{"compound": "tetragonal ZrMg3Sc12", "space_group": "No. 123", "method": "r2SCAN", "V/N [Å³/atom]": 24.5}
{"compound": "triclinic Ga2MgTe3Se", "space_group": "No. 1", "method": "r²SCAN+rVV10", "mean Bader charge on magnesium atoms [e]": 1.61, "mean Bader charge on gallium atoms [e]": 0.79, "mean Bader charge on tellurium atoms [e]": -0.74, "mean Bader charge on selenium atoms [e]": -0.97}
{"compound": "monoclinic Ba3B2Se6", "space_group": "No. 12", "method": "r²SCAN+rVV10 shifted to the HSE06 gap", "long-wavelength limit of the optical refractive index n∞": 2.28, "optical permittivity ε_opt": 5.20, "index of refraction at 589 nm": 2.43, "long-wavelength birefringence": 0.288, "Δn(589 nm)": 0.386, "direct absorption edge (α = 1 μm⁻¹) [eV]": 2.70}
{"compound": "triclinic Ga2RaGeS6", "space_group": "No. 1", "method": "HSE06", "theoretical Eg^dir [eV]": 3.82, "theoretical Eg^SOC [eV]": 3.79, "theoretical minimum direct band gap with spin-orbit coupling [eV]": 3.79}
{"compound": "tetragonal Sn4AuCu3Sr2", "space_group": "No. 115", "method": "r2SCAN", "reflectivity (450 nm) [%]": 44, "reflectivity (550 nm) [%]": 45, "reflectivity (633 nm) [%]": 60, "reflectivity (650 nm) [%]": 63}
{"compound": "monoclinic MnCu2BaCl8", "space_group": "No. 12", "method": "r²SCAN+U+rVV10", "Cu atomic magnetic moment μ(Cu) [μ_B]": -0.54, "Mn atomic magnetic moment μ(Mn) [μ_B]": 4.33}
{"compound": "monoclinic Mo2Pr2C3", "space_group": "No. 14", "method": "r2SCAN", "Fermi-level density of states [per eV per atom]": 0.36}
{"compound": "orthorhombic PdNiNa2F8", "space_group": "No. 65", "method": "r²SCAN+U shifted to the HSE06 gap", "theoretical offset of the absorption onset above the band gap [eV]": 0.07, "direct absorption edge (α = 10 μm⁻¹) [eV]": 4.07, "direct contribution to the absorption coefficient at 589 nm [per μm]": 0.00, "limiting efficiency of a 0.5-micrometre-thick solar cell based on the direct absorption spectrum [%]": 8.9}
{"compound": "hexagonal GaPt2Mg4Si", "space_group": "No. 187", "method": "r2SCAN", "C11 [GPa]": 229, "C12 [GPa]": 104, "C13 [GPa]": 34.4, "C33 [GPa]": 161, "C44 [GPa]": 59.5}
{"compound": "monoclinic HfCoF6", "space_group": "No. 12", "method": "r²SCAN+U+rVV10", "electron effective mass [m_0]": 24.00}
{"compound": "tetragonal FeMn4V5", "space_group": "No. 123", "method": "r2SCAN", "remark": "metallic, and in good metals electrons carry most of the heat", "Pugh ratio (K/G)": 1.16, "longitudinal wave velocity [km/s]": 5.58, "transverse sound velocity [km/s]": 3.54, "average sound velocity [km/s]": 3.89, "ΘD [K]": 489, "κ_min [W/m·K]": 1.3}
{"compound": "PbCdMn2Br8", "space_group": "P2/m", "method": "r²SCAN+U+rVV10", "electron DOS mass mde [m_0]": 0.76, "effective density of states in the conduction band at 300 K [per cm³]": 1.6e+19, "energy difference from the first conduction band to the next with the same spin [eV]": 0.41, "hole effective mass [m_0]": 1.3, "mdh* [m_0]": 2.0, "effective density of states for holes at T = 300 K [per cm³]": 7.3e+19}